Calculated properties

Calculations on a F substitutional on O (F_O) in NbInSr2O6 [P2_1/c, No. 14] (4e site at (0.26, 0.73, 0.46), most favorable growth conditions for the defect) with r2SCAN with HSE06 band edges (remark: further charges may be stable) yield a formation energy (charge +1, Fermi level at VBM) of -2.55 eV, a formation energy (charge 0, Fermi level at VBM) of 1.69 eV and a formation energy (charge -1, Fermi level at VBM) of 7.20 eV.

Calculations on the Sn–As complex (Sn_Si–As_Si) in alpha-quartz silicon(IV) oxide [P3_221, No. 154] with HSE06 hybrid DFT yield an E_bind (positive if bound) for neutral defects of 0.26 eV.

Calculations on an In substitutional on Cd (In_Cd) in ZnCdO2 [Pna2_1, No. 33] with HSE06 hybrid DFT yield a donor level (+1/0) above Ev of 1.58 eV and a donor level (+1/0) below Ec of 0.02 eV.

Calculations on a neutral O vacancy in BaNb4O6 [P4/mmm] (site 1c at 0.5 0.5 0, O-rich) with r2SCAN meta-GGA yield a defect formation enthalpy ΔHf of 5.66 eV.